Simulation summary

## non-crystalline InGaZnO$_{4}$ formed by cooling at 270 kelvin per picosecond, O atom (neighbours Zn at 1.94 Å (which has 4 O), Ga at 1.95 Å (5 O), In at 2.15 Å (6 O), In at 2.24 Å (6 O)), defect-free, quenched sample 3, 1 eV broadening, energy scale calibrated to ZnO's measured peak
LAK with a full core hole on r²SCAN geometries results
remark: not checked against measurements; a learned potential made the glass
σ$_{peak}$ (O K-edge absorption, 1st of 3 peaks): 0.90 Mb
X-ray absorption cross-section σ at the 2nd of 3 O K-edge peaks: 0.91 Mb
σ$_{peak}$ (O K-edge XAS, peak 3 of 3): 0.70 Mb